GeSbTe (space group Pnna, no. 52), 121Sb Mössbauer effect
functional: r2SCAN+rVV10
isomer shift against InSb (Sb): -2.40 mm/s
quadrupole coupling (Sb): 8.57 mm/s
field gradient Vzz (Sb): -19.6 ×10²¹ V/m²
field gradient's asymmetry (Sb): 0.23

Ag3SbF8 (space group C222), 121Sb Mössbauer spectrum
functional: r2SCAN+rVV10
isomer shift against InSb (Sb): 9.75 mm/s
quadrupole coupling (Sb): 2.02 mm/s
field gradient Vzz (Sb): -4.61 ×10²¹ V/m²
field gradient's asymmetry (Sb): 0.87

Au₂ZnSb (space group R-3m, no. 166), 121Sb Mössbauer effect
functional: r²SCAN
isomer shift against InSb (Sb): -3.08 mm/s
quadrupole coupling (Sb): -3.68 mm/s
field gradient Vzz (Sb): 8.40 ×10²¹ V/m²
field gradient's asymmetry (Sb): 0.00

SmSbO4 (space group P21/c), 121Sb Mössbauer spectrum
functional: r²SCAN
isomer shift against InSb (Sb): 8.13 mm/s
quadrupole coupling (Sb): -2.90 mm/s
field gradient Vzz (Sb): 6.60 ×10²¹ V/m²
field gradient's asymmetry (Sb): 0.31

Rb₃Au₃Sb₂ (space group R-3m, no. 166), 121Sb Mössbauer effect
functional: r2SCAN+rVV10
isomer shift against InSb (Sb): 0.82 mm/s
quadrupole coupling (Sb): -0.52 mm/s
field gradient Vzz (Sb): 1.19 ×10²¹ V/m²
field gradient's asymmetry (Sb): 0.00

ullmannite-type PdSbS, 121Sb Mössbauer effect
functional: r²SCAN
isomer shift against InSb (Sb): -2.43 mm/s
quadrupole coupling (Sb): -10.35 mm/s
field gradient Vzz (Sb): 23.6 ×10²¹ V/m²
field gradient's asymmetry (Sb): 0.00

Tl3SmSb2Se6 (space group C2/m), 121Sb Mössbauer spectrum
functional: r2SCAN+rVV10
isomer shift against InSb (Sb): -7.83 mm/s
quadrupole coupling (Sb): 0.86 mm/s
field gradient Vzz (Sb): -1.96 ×10²¹ V/m²
field gradient's asymmetry (Sb): 0.20

Rb₄FeSbCl₁₂ (space group P4/mmm, no. 123), 121Sb Mössbauer effect
functional: r2SCAN+rVV10
isomer shift against InSb (Sb): 4.50 mm/s
quadrupole coupling (Sb): 0.21 mm/s
field gradient Vzz (Sb): -0.47 ×10²¹ V/m²
field gradient's asymmetry (Sb): 0.00

Au₃Sn₅Sb (space group P2/m, no. 10), 121Sb Mössbauer effect
functional: r²SCAN
isomer shift against InSb (Sb): -1.28 mm/s
quadrupole coupling (Sb): -3.07 mm/s
field gradient Vzz (Sb): 6.99 ×10²¹ V/m²
field gradient's asymmetry (Sb): 0.22

C₁₃H₁₁Cl₂N₂Sb (space group P2₁/m, no. 11), 121Sb Mössbauer effect
functional: r2SCAN+rVV10
isomer shift against InSb (Sb): -5.55 mm/s
quadrupole coupling (Sb): 31.16 mm/s
field gradient Vzz (Sb): -71.1 ×10²¹ V/m²
field gradient's asymmetry (Sb): 0.04

LiUSb₂S₆ (space group P2₁/c, no. 14), 121Sb Mössbauer effect
functional: r2SCAN+rVV10
isomer shift against InSb (Sb): -6.49 mm/s
quadrupole coupling (Sb): 6.34 mm/s
field gradient Vzz (Sb): -14.5 ×10²¹ V/m²
field gradient's asymmetry (Sb): 0.17

AuBiSb₂ (space group C2/m, no. 12), 121Sb Mössbauer effect
functional: r2SCAN+rVV10
isomer shift against InSb (Sb): -1.82 mm/s
quadrupole coupling (Sb): 2.78 mm/s
field gradient Vzz (Sb): -6.34 ×10²¹ V/m²
field gradient's asymmetry (Sb): 0.16

CaRh6SiSb3 (space group P-6m2), 121Sb Mössbauer spectrum
functional: r²SCAN
isomer shift against InSb (Sb): 1.87 mm/s
quadrupole coupling (Sb): -5.23 mm/s
field gradient Vzz (Sb): 11.9 ×10²¹ V/m²
field gradient's asymmetry (Sb): 0.84

TmZrSb (space group I4/mmm), 121Sb Mössbauer spectrum
functional: r²SCAN
isomer shift against InSb (Sb): 2.19 mm/s
quadrupole coupling (Sb): -0.78 mm/s
field gradient Vzz (Sb): 1.78 ×10²¹ V/m²
field gradient's asymmetry (Sb): 0.00

SrCuSb (space group P63/mmc), 121Sb Mössbauer spectrum
functional: r2SCAN+rVV10
isomer shift against InSb (Sb): 2.00 mm/s
quadrupole coupling (Sb): 2.69 mm/s
field gradient Vzz (Sb): -6.13 ×10²¹ V/m²
field gradient's asymmetry (Sb): 0.00

AgSbTeO₆ (space group P-31c, no. 163), 121Sb Mössbauer effect
functional: r²SCAN
isomer shift against InSb (Sb): 7.57 mm/s
quadrupole coupling (Sb): -2.67 mm/s
field gradient Vzz (Sb): 6.10 ×10²¹ V/m²
field gradient's asymmetry (Sb): 0.00

La₃Sb₂S (space group Immm, no. 71), 121Sb Mössbauer effect
functional: r2SCAN+rVV10
isomer shift against InSb (Sb): 1.08 mm/s
quadrupole coupling (Sb): 0.34 mm/s
field gradient Vzz (Sb): -0.77 ×10²¹ V/m²
field gradient's asymmetry (Sb): 0.88

KYCu₂Sb₂ (space group P-3m1, no. 164), 121Sb Mössbauer effect
functional: r2SCAN+rVV10
isomer shift against InSb (Sb): 1.80 mm/s
quadrupole coupling (Sb): 3.57 mm/s
field gradient Vzz (Sb): -8.14 ×10²¹ V/m²
field gradient's asymmetry (Sb): 0.00

Zr2Sb (space group I4/mmm), 121Sb Mössbauer spectrum
functional: r²SCAN
isomer shift against InSb (Sb): 2.41 mm/s
quadrupole coupling (Sb): 0.82 mm/s
field gradient Vzz (Sb): -1.86 ×10²¹ V/m²
field gradient's asymmetry (Sb): 0.00

BaCoSbO₅ (space group C2/c, no. 15), 121Sb Mössbauer effect
functional: r²SCAN
isomer shift against InSb (Sb): 7.93 mm/s
quadrupole coupling (Sb): -3.08 mm/s
field gradient Vzz (Sb): 7.01 ×10²¹ V/m²
field gradient's asymmetry (Sb): 0.47

Ba4SbAsI2 (space group P2/m), 121Sb Mössbauer spectrum
functional: r2SCAN+rVV10
isomer shift against InSb (Sb): 1.17 mm/s
quadrupole coupling (Sb): -2.08 mm/s
field gradient Vzz (Sb): 4.75 ×10²¹ V/m²
field gradient's asymmetry (Sb): 0.34

SrCaAuSb (space group F-43m, no. 216), 121Sb Mössbauer effect
functional: r2SCAN+rVV10
isomer shift against InSb (Sb): 0.80 mm/s
quadrupole coupling (Sb): 0.00 mm/s

Pd₇AgSb₂ (space group I4/mmm, no. 139), 121Sb Mössbauer effect
functional: r²SCAN
isomer shift against InSb (Sb): 1.41 mm/s
quadrupole coupling (Sb): 3.49 mm/s
field gradient Vzz (Sb): -7.96 ×10²¹ V/m²
field gradient's asymmetry (Sb): 0.00

half-Heusler TmPtSb, 121Sb Mössbauer effect
functional: r²SCAN
isomer shift against InSb (Sb): 1.71 mm/s
quadrupole coupling (Sb): 0.00 mm/s